Relaxed structures from a DFT study of an O vacancy near the interface of amorphous Al2O3 on ZnO(11-20)

They can include metastable forms and reference structures, such as a clean host or a free molecule. Learned potentials proposed many of the starting structures, and made any amorphous part.

A periodic cell (Al50O138Zn64, charge +2), relaxed in HSE06:
252
Lattice="11.2082 0 0 0 10.4233 0 0 0 24.4161" pbc="T T T"
O 7.398 9.652 0.319
Zn 7.606 2.853 0.366
O 9.552 1.824 0.506
Zn 9.51 10.25 0.535
O 3.909 7.296 0.576
Zn 7.667 7.676 0.597
O 1.906 4.711 0.79
O 7.684 4.765 0.757
Zn 3.866 5.294 0.753
O 9.606 7.403 0.825
O 1.971 9.847 0.768
O 3.767 2.044 0.895
Zn 1.917 2.738 0.858
Zn 1.942 7.95 0.868
Zn 3.698 0.077 0.993
Zn 9.433 5.397 1.079
Zn 6.733 0.098 2.207
O 6.769 2.065 2.211
O 6.706 7.228 2.21
Zn 1.022 0.027 2.341
Zn 10.337 2.536 2.261
Zn 6.664 5.217 2.309
Zn 4.865 7.858 2.331
O 4.883 9.832 2.326
O 10.338 9.878 2.279
O 1.027 2.009 2.367
O 10.455 4.529 2.424
O 4.777 4.647 2.356
Zn 4.918 2.675 2.465
Zn 1.056 5.277 2.529
O 1.104 7.229 2.481
Zn 10.483 7.931 2.496
O 7.605 9.799 3.814
O 9.489 1.984 3.927
Zn 7.627 2.623 3.904
O 7.607 4.602 3.937
O 3.926 7.218 3.916
Zn 7.622 7.816 3.905
O 2.021 9.833 3.948
Zn 3.901 0.004 3.991
Zn 9.463 0.014 3.973
O 3.904 1.98 3.966
Zn 2.022 2.588 4.005
O 2.047 4.568 4.026
Zn 3.894 5.236 4.021
O 9.485 7.167 3.981
Zn 9.475 5.179 4.056
Zn 2.066 7.863 4.075
O 6.718 1.946 5.517
O 6.72 7.179 5.534
O 10.422 9.761 5.546
Zn 6.72 10.388 5.517
O 1.1 1.949 5.6
Zn 4.855 2.586 5.605
Zn 10.44 2.569 5.572
O 10.448 4.547 5.615
O 4.841 4.565 5.59
Zn 6.707 5.196 5.581
O 1.105 7.164 5.63
Zn 4.854 7.794 5.59
Zn 10.436 7.779 5.618
O 4.849 9.767 5.551
Zn 1.083 10.397 5.603
Zn 1.101 5.182 5.661
O 7.651 9.735 7.12
O 3.92 1.927 7.186
O 9.53 1.908 7.184
Zn 7.663 2.538 7.157
Zn 2.05 2.55 7.232
O 2.047 4.529 7.241
O 7.653 4.52 7.155
Zn 3.907 5.162 7.229
O 3.919 7.142 7.185
O 9.515 7.121 7.213
Zn 7.65 7.759 7.195
O 2.038 9.744 7.186
Zn 3.909 10.372 7.185
Zn 9.518 10.351 7.226
Zn 9.519 5.139 7.262
Zn 2.048 7.766 7.265
O 6.754 1.885 8.777
Zn 4.894 2.534 8.794
Zn 10.473 2.497 8.816
O 4.855 4.515 8.821
Zn 6.723 5.132 8.778
O 6.736 7.114 8.831
Zn 4.866 7.749 8.814
Zn 10.469 7.727 8.829
O 4.865 9.721 8.763
O 10.453 9.705 8.836
Zn 6.742 10.325 8.782
Zn 1.105 10.352 8.825
O 1.145 1.909 8.855
O 10.461 4.477 8.851
Zn 1.115 5.115 8.884
O 1.131 7.101 8.876
O 7.676 4.463 10.337
O 9.581 1.805 10.436
O 3.984 1.91 10.401
Zn 7.723 2.482 10.375
Zn 3.919 5.114 10.444
O 9.559 7.047 10.428
O 3.959 7.095 10.43
O 2.045 9.687 10.395
O 7.695 9.654 10.356
Zn 3.9 10.348 10.364
Zn 2.116 2.523 10.468
O 2.048 4.512 10.495
Zn 9.547 5.053 10.51
Zn 2.091 7.722 10.475
Zn 7.694 7.688 10.455
Zn 9.569 10.235 10.543
O 4.919 9.709 11.916
O 6.799 1.81 12.044
Zn 10.612 2.356 12.007
Zn 6.82 5.055 12.016
O 1.288 1.775 12.122
Zn 4.889 2.466 12.07
O 10.525 4.331 12.1
O 4.917 4.489 12.082
Zn 10.463 7.593 12.084
Zn 4.881 7.718 12.068
Zn 1.197 10.218 12.13
Zn 6.809 10.198 12.053
Zn 1.158 5.069 12.227
O 6.742 7.045 12.23
O 1.215 7.127 12.246
O 10.518 9.581 12.208
O 8.017 4.106 13.16
O 9.236 6.493 13.23
O 8.066 9.247 13.202
O 2.651 9.389 13.206
O 9.315 1.526 13.428
O 3.712 1.585 13.372
Al 7.76 2.421 13.429
O 2.485 4.151 13.366
O 3.758 6.757 13.407
Al 4.138 10.301 13.492
Al 4.016 5 13.573
Al 7.854 7.539 13.573
Al 2.295 7.733 13.576
Al 2.161 2.398 13.677
Al 9.665 4.801 13.668
Al 9.603 9.934 13.892
O 0.589 2.858 14.372
O 0.213 5.504 14.391
O 5.514 9.95 14.443
O 11.103 0.258 14.623
O 6.795 1.965 14.825
O 9.957 8.335 14.837
Al 10.4 1.95 14.852
O 4.912 4.211 14.852
O 9.536 3.703 15.114
Al 11.149 7.052 15.135
O 1.369 8.095 15.088
Al 6.798 0.21 15.327
Al 1.266 4.306 15.347
O 7.513 7.302 15.328
O 8.564 10.372 15.504
O 2.711 5.527 15.716
Al 1.011 9.837 15.69
O 2.463 0.309 15.758
O 2.5 2.979 15.822
Al 6.15 3.203 15.932
Al 8.974 7.792 16.239
Al 3.776 4.145 16.25
O 6.845 4.834 16.268
O 4.964 7.691 16.314
Al 6.292 6.505 16.416
O 10.135 1.817 16.612
O 10.291 6.635 16.627
Al 3.177 1.514 16.822
Al 9.925 3.563 16.827
O 4.66 2.678 16.914
Al 3.417 6.744 16.939
Al 9.489 0.174 17.036
O 0.356 4.311 16.983
O 6.362 10.385 17.019
O 11.118 9.755 17.215
O 7.271 2.733 17.363
O 4.532 5.39 17.456
Al 5.016 9.108 17.576
O 1.701 6.85 17.695
O 8.708 8.767 17.654
O 3.996 0.1 17.877
Al 7.353 4.559 17.942
Al 0.161 5.956 17.951
O 7.163 6.55 18.015
Al 7.058 1.179 18.107
O 9.133 4.48 18.167
O 2.137 1.623 18.402
O 3.836 7.923 18.37
O 8.711 0.703 18.584
O 2.676 4.219 18.763
Al 7.59 8.057 18.809
Al 1.255 3.079 18.949
Al 11.127 9.151 18.88
Al 4.417 4.566 19.021
O 10.72 7.428 19.095
Al 2.312 7.724 19.087
Al 2.855 0.204 19.157
O 6.122 8.995 19.16
O 10.775 2.511 19.283
O 6.174 4.18 19.275
O 1.652 9.333 19.347
O 0.303 4.903 19.481
O 6.286 1.308 19.71
Al 9.858 4.022 19.759
Al 9.645 1.355 20.016
O 8.529 2.811 20.29
O 10.471 10.09 20.252
Al 6.777 2.903 20.398
O 2.053 6.752 20.441
Al 5.733 10.21 20.374
Al 2.045 4.925 20.47
O 8.234 7.779 20.452
Al 9.884 6.996 20.567
O 3.943 4.927 20.711
O 3.935 10.362 20.671
O 1.644 3.119 20.753
O 9.376 5.326 20.96
O 5.864 3.113 21.801
O 11.008 7.549 21.804
O 6.732 9.759 21.85
O 10.178 1.39 21.955
Al 4.419 3.979 22.034
Al 7.289 7.956 21.965
Al 10.966 10.228 21.986
Al 1.556 7.076 22.113
O 1.529 0.413 22.15
Al 1.709 2.25 22.212
Al 3.123 10.02 22.223
O 1.791 5.273 22.298
O 2.895 8.271 22.458
O 3.438 2.363 22.6
Al 8.931 5.182 22.685
O 5.845 7.442 22.772
O 8.486 6.988 22.934
O 8.702 3.508 23.032
Al 10.058 2.47 23.337
Al 4.371 7.978 23.436
O 10.312 9.373 23.396
O 0.642 2.981 23.505
O 4.524 9.861 23.489
Al 6.324 10.355 23.506
Al 10.379 7.525 23.576
O 10.383 5.406 23.68
O 4.638 4.273 23.758
Al 0.912 5.067 23.777
Al 4.701 2.492 23.881
O 0.967 7.034 23.899
O 6.192 1.59 23.971

A periodic cell (Al50O138Zn64, charge +1, net moment 1 μB), relaxed in HSE06:
252
Lattice="11.2082 0 0 0 10.4233 0 0 0 24.4161" pbc="T T T"
Zn 7.494 2.803 0.23
O 9.486 1.974 0.449
O 7.408 9.777 0.409
Zn 9.408 10.412 0.531
Zn 3.834 5.134 0.633
Zn 7.484 7.725 0.593
O 7.584 4.708 0.685
O 3.797 7.159 0.656
Zn 1.867 2.63 0.834
O 1.888 4.642 0.787
O 9.456 7.332 0.779
Zn 1.837 7.846 0.825
O 1.949 9.755 0.793
O 3.773 2.057 0.856
Zn 9.362 5.32 0.907
Zn 3.658 0.073 1.002
O 6.712 2.03 2.136
Zn 6.675 0.064 2.212
Zn 10.289 2.573 2.203
O 10.268 9.867 2.24
O 4.734 4.627 2.296
Zn 6.632 5.205 2.257
O 6.629 7.216 2.265
Zn 0.959 10.4 2.319
O 0.968 1.965 2.371
Zn 4.88 2.66 2.412
O 10.384 4.559 2.364
Zn 4.773 7.804 2.359
Zn 10.359 7.899 2.418
O 4.822 9.788 2.356
Zn 1.005 5.254 2.48
O 0.998 7.211 2.477
Zn 7.577 2.607 3.828
O 7.564 9.8 3.832
Zn 9.427 0.013 3.939
O 3.867 1.972 3.94
O 9.446 1.987 3.881
O 7.556 4.586 3.905
Zn 7.565 7.815 3.912
O 1.97 9.817 3.947
Zn 1.978 2.572 3.969
O 1.992 4.553 4
Zn 3.847 5.204 3.97
Zn 9.427 5.185 3.994
O 3.847 7.186 3.953
O 9.427 7.173 3.976
Zn 1.989 7.846 4.045
Zn 3.85 10.412 3.988
O 6.686 1.952 5.484
Zn 10.395 2.572 5.519
Zn 6.669 5.186 5.549
O 10.384 9.766 5.528
Zn 6.682 10.392 5.514
O 1.059 1.951 5.583
Zn 4.82 2.583 5.568
O 4.797 4.563 5.566
O 10.401 4.552 5.575
Zn 1.06 5.178 5.633
O 1.059 7.16 5.633
O 6.674 7.171 5.552
Zn 4.807 7.787 5.586
Zn 10.393 7.781 5.589
O 4.811 9.764 5.555
Zn 1.045 10.397 5.589
Zn 7.631 2.544 7.122
O 7.619 4.527 7.14
O 7.623 9.741 7.12
O 3.896 1.937 7.174
O 9.501 1.916 7.152
Zn 2.024 2.561 7.19
O 2.016 4.538 7.226
Zn 9.491 5.143 7.229
Zn 3.883 5.164 7.215
O 3.891 7.144 7.199
O 9.488 7.127 7.205
Zn 2.02 7.768 7.246
Zn 7.622 7.762 7.189
O 2.012 9.749 7.174
Zn 3.883 10.378 7.183
Zn 9.492 10.358 7.204
O 1.123 1.919 8.821
O 6.737 1.897 8.762
Zn 4.879 2.55 8.773
Zn 10.449 2.508 8.773
O 4.831 4.529 8.823
O 10.443 4.488 8.827
Zn 6.705 5.142 8.77
O 6.724 7.122 8.84
Zn 10.454 7.733 8.808
Zn 4.854 7.759 8.81
O 4.849 9.735 8.762
O 10.439 9.713 8.815
Zn 6.728 10.334 8.783
Zn 1.092 10.358 8.813
Zn 1.101 5.128 8.878
O 1.118 7.112 8.876
O 7.66 4.477 10.335
O 9.553 1.807 10.392
O 3.989 1.938 10.404
Zn 7.698 2.495 10.365
Zn 2.122 2.554 10.39
O 3.966 7.107 10.435
O 9.56 7.057 10.419
O 2.055 9.7 10.377
O 7.681 9.66 10.358
Zn 3.909 10.371 10.372
O 2.044 4.536 10.498
Zn 3.927 5.126 10.478
Zn 9.537 5.063 10.494
Zn 2.1 7.732 10.461
Zn 7.691 7.692 10.461
Zn 9.556 10.233 10.523
Zn 10.581 2.353 11.947
O 4.928 9.717 11.919
O 1.263 1.778 12.025
Zn 6.817 5.062 12.036
O 6.813 1.817 12.057
Zn 4.913 2.509 12.077
O 10.551 4.321 12.069
O 4.91 4.522 12.132
Zn 10.477 7.599 12.076
Zn 4.899 7.721 12.069
Zn 1.205 10.203 12.111
Zn 6.82 10.202 12.078
O 6.759 7.054 12.246
O 1.239 7.164 12.241
O 10.53 9.59 12.176
Zn 1.174 5.106 12.252
O 8.044 4.096 13.133
O 9.248 6.474 13.186
O 8.097 9.247 13.196
O 2.662 9.423 13.219
O 3.708 1.589 13.336
O 9.36 1.509 13.415
Al 7.804 2.414 13.437
O 2.512 4.145 13.383
O 3.777 6.786 13.408
Al 2.149 2.392 13.493
Al 4.163 10.315 13.498
Al 9.694 4.798 13.629
Al 7.897 7.539 13.581
Al 2.318 7.761 13.585
Al 4.018 5.032 13.682
Al 9.644 9.924 13.88
O 0.284 5.511 14.336
O 0.707 2.809 14.397
O 5.553 9.977 14.438
O 11.149 0.239 14.609
O 6.882 1.943 14.849
Al 10.476 1.938 14.829
O 10.008 8.309 14.765
O 4.966 4.154 14.872
O 9.6 3.676 15.04
Al 11.205 7.038 15.136
O 1.411 8.103 15.103
Al 1.363 4.295 15.344
O 7.589 7.305 15.344
Al 6.835 0.197 15.368
O 8.608 10.303 15.528
O 2.869 5.531 15.65
Al 1.047 9.845 15.723
O 2.478 0.335 15.841
Al 6.208 3.16 15.961
O 2.485 3.051 16.114
Al 9.05 7.874 16.231
Al 3.864 4.103 16.31
O 6.905 4.801 16.289
Al 6.403 6.488 16.445
O 5.05 7.647 16.365
O 10.175 1.832 16.583
O 10.35 6.706 16.633
Al 10.006 3.593 16.761
O 0.354 4.429 16.844
Al 3.199 1.519 16.933
O 4.736 2.595 16.896
Al 3.503 6.703 16.981
Al 9.526 0.209 17.057
O 6.393 10.387 17.054
O 11.123 9.741 17.218
O 7.288 2.704 17.41
O 4.573 5.318 17.527
Al 5.06 9.07 17.634
O 1.785 6.772 17.706
O 8.744 8.741 17.702
O 4.028 0.049 17.934
Al 0.214 5.931 17.95
Al 7.434 4.509 17.97
O 9.214 4.441 18.124
O 7.205 6.483 18.064
Al 7.072 1.16 18.183
O 3.882 7.861 18.416
O 8.749 0.724 18.582
O 2.256 1.628 18.579
Al 7.652 7.994 18.86
Al 11.134 9.101 18.893
O 2.881 4.2 19.082
O 10.786 7.366 19.146
Al 2.341 7.643 19.131
Al 2.898 0.121 19.238
Al 1.404 3.101 19.186
Al 4.575 4.619 19.159
O 6.179 8.955 19.15
O 10.926 2.452 19.341
O 1.667 9.26 19.311
O 6.287 4.111 19.362
O 0.424 4.792 19.372
Al 10.009 4.004 19.703
O 6.36 1.268 19.87
Al 9.733 1.349 20.019
O 8.641 2.812 20.206
O 10.429 10.065 20.23
Al 5.765 10.093 20.432
Al 6.942 2.863 20.501
O 2.169 6.696 20.535
O 8.266 7.701 20.483
Al 9.938 7.002 20.666
O 3.973 10.214 20.712
Al 2.408 4.881 20.762
O 4.295 5.057 20.899
O 9.591 5.268 20.932
O 1.778 3.133 20.977
O 11.109 7.772 21.798
O 6.948 5.634 21.914
O 6.655 9.522 21.869
O 1.426 0.204 22.033
O 10.251 1.457 21.956
Al 7.274 7.475 22.029
Al 10.901 10.177 21.968
Al 5.513 4.678 22.073
Al 1.65 1.997 22.248
Al 1.574 7.103 22.182
Al 3.156 10.127 22.346
O 1.883 5.323 22.443
Al 8.656 5.069 22.471
O 2.926 8.264 22.63
O 3.329 1.547 22.724
O 8.346 3.344 22.788
O 8.818 6.925 22.827
Al 9.998 2.707 23.278
O 6.079 7.562 23.423
O 10.212 9.473 23.448
O 4.736 4.1 23.544
Al 6.336 10.245 23.477
O 6.134 1.57 23.622
O 0.771 2.816 23.564
O 10.276 4.646 23.604
Al 10.286 7.693 23.566
Al 4.39 8.001 23.647
Al 4.558 2.339 23.694
O 4.565 9.795 23.662
Al 0.842 4.894 23.763
O 0.689 6.875 23.94

A periodic cell (Al50O138Zn64), relaxed in HSE06:
252
Lattice="11.2082 0 0 0 10.4233 0 0 0 24.4161" pbc="T T T"
Zn 7.525 2.806 0.22
O 7.456 9.769 0.421
O 9.561 1.966 0.486
Zn 9.446 10.413 0.532
Zn 3.895 5.129 0.597
Zn 7.523 7.72 0.603
O 7.623 4.701 0.734
O 3.827 7.166 0.651
O 3.816 2.068 0.827
Zn 1.921 2.637 0.838
O 1.934 4.653 0.811
O 9.493 7.324 0.776
Zn 1.875 7.855 0.834
O 1.988 9.761 0.815
Zn 9.409 5.302 0.897
Zn 3.701 0.095 0.972
Zn 6.707 0.07 2.2
O 6.744 2.031 2.173
Zn 10.33 2.578 2.224
O 4.761 4.634 2.301
Zn 6.657 5.209 2.277
O 6.655 7.221 2.279
Zn 4.797 7.811 2.345
O 4.849 9.795 2.349
O 10.302 9.865 2.254
Zn 0.991 10.411 2.325
O 1.014 1.975 2.384
Zn 4.909 2.663 2.386
O 10.418 4.565 2.391
Zn 10.387 7.895 2.414
Zn 1.04 5.257 2.486
O 1.027 7.216 2.487
Zn 7.608 2.612 3.841
O 7.589 9.807 3.841
Zn 9.454 0.017 3.941
O 3.896 1.98 3.936
O 9.48 1.99 3.906
O 7.585 4.591 3.931
Zn 7.588 7.823 3.916
Zn 2.009 2.579 3.985
O 2.019 4.561 4.019
Zn 3.872 5.21 3.958
Zn 9.453 5.192 3.999
O 3.871 7.196 3.951
O 9.451 7.183 3.984
Zn 2.013 7.854 4.05
O 1.996 9.825 3.966
Zn 3.878 10.42 3.972
O 6.71 1.958 5.502
Zn 10.421 2.58 5.54
O 10.404 9.776 5.545
Zn 6.702 10.399 5.512
O 1.086 1.96 5.607
Zn 4.841 2.588 5.564
O 4.816 4.569 5.567
O 10.422 4.56 5.591
Zn 1.08 5.185 5.638
Zn 6.686 5.195 5.556
O 1.078 7.169 5.641
O 6.691 7.18 5.56
Zn 4.824 7.795 5.581
Zn 10.412 7.79 5.594
O 4.829 9.773 5.556
Zn 1.066 10.406 5.599
Zn 7.653 2.55 7.132
O 7.636 4.533 7.148
O 7.637 9.749 7.128
O 3.915 1.943 7.175
O 9.524 1.924 7.178
Zn 2.042 2.563 7.225
O 2.029 4.543 7.236
Zn 3.893 5.169 7.203
Zn 9.506 5.151 7.235
O 9.501 7.136 7.212
O 3.902 7.151 7.196
Zn 7.635 7.771 7.194
O 2.025 9.757 7.194
Zn 3.897 10.385 7.178
Zn 9.506 10.366 7.216
Zn 2.031 7.776 7.255
O 6.754 1.901 8.771
Zn 4.89 2.548 8.78
Zn 10.47 2.51 8.805
O 4.841 4.53 8.811
O 10.45 4.491 8.835
Zn 6.712 5.146 8.767
O 6.727 7.128 8.842
Zn 10.46 7.741 8.819
Zn 4.857 7.763 8.81
O 4.857 9.738 8.764
O 10.446 9.721 8.834
Zn 6.736 10.34 8.786
Zn 1.099 10.368 8.83
O 1.146 1.927 8.864
Zn 1.107 5.125 8.881
O 1.122 7.113 8.881
O 7.664 4.475 10.327
O 9.59 1.817 10.436
O 3.991 1.927 10.4
Zn 7.728 2.493 10.369
Zn 3.914 5.125 10.443
O 3.954 7.107 10.428
O 9.556 7.057 10.422
O 2.044 9.703 10.4
O 7.694 9.665 10.359
Zn 3.899 10.366 10.366
Zn 2.119 2.53 10.488
O 2.042 4.522 10.498
Zn 9.539 5.062 10.498
Zn 2.086 7.737 10.474
Zn 7.691 7.697 10.466
Zn 9.57 10.244 10.549
O 4.924 9.713 11.909
O 6.803 1.81 12.03
Zn 10.642 2.353 12.011
Zn 6.809 5.06 12.016
O 1.317 1.771 12.142
Zn 4.896 2.481 12.077
O 10.531 4.33 12.075
O 4.901 4.504 12.086
Zn 10.461 7.591 12.088
Zn 4.878 7.722 12.068
Zn 6.815 10.2 12.069
Zn 1.161 5.079 12.236
O 6.735 7.048 12.236
O 1.222 7.146 12.239
O 10.522 9.577 12.205
Zn 1.201 10.223 12.152
O 8.021 4.093 13.123
O 9.218 6.478 13.194
O 8.074 9.233 13.194
O 2.668 9.394 13.216
O 9.322 1.508 13.411
O 3.74 1.581 13.377
Al 7.772 2.412 13.42
O 2.48 4.155 13.393
O 3.753 6.768 13.4
Al 4.161 10.298 13.493
Al 9.665 4.798 13.639
Al 4.012 5.015 13.601
Al 7.856 7.53 13.588
Al 2.291 7.743 13.586
Al 2.196 2.381 13.757
Al 9.599 9.916 13.904
O 0.587 2.859 14.348
O 0.227 5.538 14.337
O 5.541 9.934 14.434
O 11.103 0.238 14.617
O 6.799 1.941 14.797
Al 10.411 1.937 14.833
O 4.942 4.196 14.833
O 9.938 8.307 14.83
O 9.536 3.688 15.066
O 1.364 8.107 15.093
Al 11.153 7.051 15.159
Al 1.307 4.337 15.284
O 7.52 7.272 15.336
Al 6.798 0.206 15.363
O 8.57 10.364 15.513
O 2.776 5.529 15.69
Al 0.997 9.842 15.724
O 2.42 0.362 15.756
O 2.519 2.98 15.782
Al 6.168 3.156 15.933
Al 3.817 4.119 16.239
O 6.869 4.784 16.267
O 4.987 7.654 16.349
Al 8.971 7.777 16.269
Al 6.315 6.456 16.449
O 10.175 1.822 16.591
O 10.305 6.647 16.645
Al 10.011 3.579 16.766
O 0.382 4.388 16.841
Al 3.18 1.496 16.876
O 4.665 2.623 16.865
Al 9.501 0.192 17.049
Al 3.447 6.709 16.986
O 6.35 10.383 17.044
O 11.106 9.737 17.229
O 7.272 2.658 17.328
O 4.554 5.337 17.468
Al 5.026 9.063 17.62
O 1.732 6.801 17.709
O 8.711 8.744 17.683
O 3.95 0.031 17.861
Al 7.417 4.455 17.928
Al 0.19 5.916 17.962
O 7.207 6.496 18.014
O 9.188 4.405 18.112
Al 7.065 1.151 18.168
O 3.843 7.861 18.414
O 2.223 1.666 18.506
O 8.739 0.711 18.575
Al 7.622 7.989 18.855
Al 11.098 9.11 18.915
O 2.851 4.232 19.037
Al 4.567 4.629 19.115
Al 2.305 7.659 19.139
O 6.14 8.934 19.133
Al 2.863 0.151 19.206
Al 1.364 3.133 19.194
O 6.254 4.09 19.24
O 10.749 7.373 19.151
O 1.636 9.284 19.312
O 10.893 2.442 19.385
O 0.356 4.776 19.355
Al 9.938 3.977 19.717
O 6.312 1.234 19.792
Al 9.674 1.354 20.047
O 8.55 2.788 20.216
O 10.397 10.07 20.261
Al 5.749 10.094 20.412
Al 6.793 2.85 20.535
O 2.138 6.689 20.523
O 8.243 7.692 20.477
Al 9.915 6.985 20.68
O 3.947 10.22 20.665
Al 2.481 4.89 20.776
O 4.313 5.098 20.846
O 9.553 5.252 20.932
O 1.814 3.144 20.964
O 11.112 7.719 21.801
O 6.642 9.549 21.848
O 1.44 0.218 22.021
O 10.258 1.482 21.985
Al 5.557 4.501 21.973
O 6.914 5.649 21.951
Al 7.266 7.447 22.037
Al 10.907 10.225 21.985
Al 1.699 2.01 22.245
Al 1.59 7.098 22.182
Al 3.174 10.128 22.323
Al 8.605 5.063 22.459
O 1.943 5.328 22.455
O 2.95 8.263 22.606
O 3.365 1.534 22.711
O 8.831 6.918 22.82
O 8.436 3.365 22.884
Al 10.067 2.738 23.325
O 10.248 9.465 23.447
O 4.73 4.118 23.532
O 6.128 7.635 23.46
Al 6.36 10.218 23.486
Al 4.62 2.353 23.642
O 0.832 2.81 23.571
O 10.364 4.664 23.648
Al 10.313 7.677 23.554
Al 4.413 8 23.636
O 4.573 9.794 23.648
O 6.172 1.532 23.723
Al 0.908 4.918 23.785
O 0.74 6.896 23.945
